| formula | case | theory | remark | segregation energy from a substitutional site in bulk Cu (negative if bound) [eV] |
|---|---|---|---|---|
| Pt at the Σ11 (113)[1-10] symmetric tilt grain boundary in fcc Cu | substituting for Cu 2.2 Å from the boundary plane, one solute atom per 0.85 nm² | DFT (r2SCAN) | this method missed its lab check | -0.02 |